{"formula": "rhombohedral PtZnF6", "sg": "R-3", "case": "Sb_Zn, 1 in every 4 substituted", "xc": "PBE+U", "remark": "doubtful", "net spin moment of the cell [μB]": 1, "largest spin moment on one atom [μB]": 0.207}
{"formula": "ordered Sn0.75Ge0.25Se", "case": "nanosheet", "xc": "revTPSS", "remark": "doubtful: it includes the strain energy of another functional's geometry", "energy of mixing from GeSe and SnSe as such sheets [meV/atom]": 5.996}
{"formula": "cubic In3Lu (111)", "sg": "Pm-3m", "case": "thickness t = 5.2 Å", "xc": "DFT (PBEsol)", "remark": "doubtful", "density of states within about 0.2 eV of the Fermi level [states/eV per atom]": 0.800}
{"formula": "orthorhombic SnCrO4 (100)", "sg": "Cmmm", "case": "thickness t = 6.5 Å", "xc": "PBEsol+U", "work function [eV]": 7.28}